DFT results

The (101̄0) surface plane of BaPdAg₂In₄ (R3̄m, #166) (film 5.4 angstroms in thickness) was studied in HSEsol (remark: doubtful), where its electron work function equals 3.64 eV.